Crystal	System	Functional	Remark	Segregation energy from substitutional solution in bulk rhodium (negative when the solute is bound) [eV]
sulfur impurity at the CSL Σ9 (221)[1$\bar{1}$0] symmetric tilt boundary in fcc rhodium	solute on the roomiest Rh site, 0.87 nm² of boundary per solute atom	DFT-r2SCAN	this method missed its lab check	-0.90